## ilmenite-type ZnGeO3
r2SCAN results
calculated least direct gap: 3.36 eV

## La2GaIrO6 (P2_1/c)
the study of doping limits (r2SCAN, against HSE06's band edges) results
p-type doping limit above the valence-band top: -1.44 eV
n-type doping limit below the conduction-band bottom: 2.07 eV

## ordered Mg0.5Cd0.5S (R-3m)
r2SCAN+rVV10 results
net magnetic moment: 0.00 μB/atom

## Tl3TeO3F3 (R3m)
r2SCAN results
density: 7.25 g/cm³
energy above competing phases: 26 meV/atom
cohesive energy: 3.46 eV/atom

## Sc2O3 (R-3m)
r2SCAN results
formation energy: -3.65 eV/atom
observed: Sc2O3 (Ia-3): formation enthalpy = -455.4 kcal/mol (298 K)

## Ta3Ru4Cd2 (I4/mmm)
r2SCAN results
density: 13.10 g/cm³
cohesive energy: 5.99 eV/atom
states at Fermi level: 0.34 per eV per atom

## Rb3RhIrI9 (P-6m2)
HSE06 results
calculated band gap: 1.81 eV

## CrSiTeO8 (P-1)
r2SCAN+rVV10 results
density: 3.71 g/cm³
energy above competing phases: 60 meV/atom
cohesive energy: 4.84 eV/atom

## NiIrGe2 (Pmn2_1), (101) surface plane, sites: 2
RPA, on RPBE's structures results
adsorption energy of H in the RPA: -0.29 eV

## SrCaTiO4 (Pbcm)
r2SCAN results
calculated band gap: 2.49 eV

## K2Ba2(O2)3 (C2/m)
HSEsol results
net magnetic moment: 0.00 μB/atom

## LaAcN2 (Pc)
r2SCAN+rVV10 results
net magnetic moment: 0.00 μB/atom